{"formula": "orthorhombic Li₂Mg₂(SO₄)₃", "sg": "Pbcn", "case": "O monovacancy, 8d site (0.18, 0.17, 0.74)", "xc": "r2SCAN with HSE06 band edges", "remark": "further charges may be stable", "transition level above valence band (+2/+1) [eV]": 1.38, "transition level below conduction band (+2/+1) [eV]": 6.38, "transition level above valence band (+1/0) [eV]": 1.65, "transition level below conduction band (+1/0) [eV]": 6.12}
{"formula": "HfSiO4", "sg": "I41/amd", "case": "Al on Si's site next to Y on Hf's site", "xc": "PBE0", "transition level above valence band (-1/-2) [eV]": 1.61}
{"formula": "monoclinic hafnium(IV) oxide", "sg": "P2₁/c", "case": "Cu in an interstitial position", "xc": "PBE0", "transition level above valence band (+3/+2) [eV]": 0.96, "transition level above valence band (+2/+1) [eV]": 2.79, "transition level above valence band (+1/-1) [eV]": 5.25}
{"formula": "orthorhombic Ga₅As₃S₃", "sg": "Pmm2", "case": "As antisite on the S site, site multiplicity 2, Wyckoff letter h, frac. coords 0.5 0.34 0.27", "xc": "r2SCAN with HSE06 band edges", "remark": "further charges may be stable", "transition level above valence band (0/-1) [eV]": 0.46, "transition level below conduction band (0/-1) [eV]": 1.25}
{"formula": "MgCdO2", "sg": "R3m", "case": "interstitial H", "xc": "r2SCAN with HSE06 band edges", "transition level above valence band (+1/0) [eV]": 2.12, "transition level below conduction band (+1/0) [eV]": 0.06}
{"formula": "orthorhombic SrCa(CO₃)₂", "sg": "Pmc2₁", "case": "Li incorporated on the Sr sublattice", "xc": "r2SCAN with HSE06 band edges", "remark": "further charges may be stable", "transition level above valence band (0/-1) [eV]": 1.90, "transition level below conduction band (0/-1) [eV]": 4.89}
{"formula": "ZnInGaO4", "sg": "R3m", "case": "Ti on Zn's site", "xc": "r2SCAN with HSE06 band edges", "remark": "further charges may be stable", "transition level above valence band (+2/+1) [eV]": 2.90, "transition level below conduction band (+2/+1) [eV]": 0.11, "transition level below conduction band (+1/0) [eV]": 0.03}
{"formula": "orthorhombic InAlN₂", "sg": "Pna2₁", "case": "Sn incorporated on the In sublattice", "xc": "HSE06", "transition level above valence band (+1/0) [eV]": 2.75, "transition level below conduction band (+1/0) [eV]": 0.03}
{"formula": "O1-nickel(IV) oxide", "case": "O monovacancy", "xc": "HSE06", "transition level above valence band (-1/-2) [eV]": 1.93, "transition level below conduction band (-1/-2) [eV]": 0.55}
{"formula": "orthorhombic LiNb₃O₈ (lithium triniobate)", "sg": "Cmcm", "case": "Ni incorporated on the Li sublattice", "xc": "r2SCAN with HSE06 band edges", "remark": "further charges may be stable", "transition level above valence band (+3/+2) [eV]": 0.67, "transition level below conduction band (+3/+2) [eV]": 3.48, "transition level above valence band (+2/+1) [eV]": 1.26, "transition level below conduction band (+2/+1) [eV]": 2.89, "transition level above valence band (+1/0) [eV]": 3.32, "transition level below conduction band (+1/0) [eV]": 0.83}
{"formula": "Ga3Al2P3S3", "sg": "Pmm2", "case": "Al vacancy", "xc": "r2SCAN with HSE06 band edges", "transition level above valence band (+3/+1) [eV]": 0.12, "transition level below conduction band (+3/+1) [eV]": 2.55, "transition level above valence band (+1/0) [eV]": 0.69, "transition level below conduction band (+1/0) [eV]": 1.98, "transition level above valence band (0/-1) [eV]": 0.79, "transition level below conduction band (0/-1) [eV]": 1.88}
{"formula": "Ba3Sr3Sb2N2", "sg": "P63/mmc", "case": "C on Sb's site, site 2a at 0 0 0", "xc": "r2SCAN+rVV10 with HSE06 band edges", "transition level above valence band (+1/0) [eV]": 0.43, "transition level below conduction band (+1/0) [eV]": 0.91, "transition level above valence band (0/-1) [eV]": 0.84, "transition level below conduction band (0/-1) [eV]": 0.51}